First-principles data

Task: estimate the r²SCAN+rVV10 result for cubic HfO2(110) (distorted by relaxation) grown on TiN(100) (remark: this method missed its lab check).
Answer: high-frequency relative permittivity ε_∞ of the film normal to the interface 4.95

Task: estimate the r²SCAN+rVV10 result for I-42m Cu2CdSnS4(001) on P63mc InN(10-10).
Answer: separation work 1.07 J m-2, d_min (film–substrate) 1.91 Å and interface dipole potential step ΔV 0.03 eV